DFT results

4H-silicon carbide (No. 186), Be replacing Si next to P replacing Si, 4H polytype, charge -1, Cs symmetry | HSE06 at r²SCAN's lattice | mean separation of the defect's phosphorus atom from 3 neighbouring carbon atoms 1.807 angstrom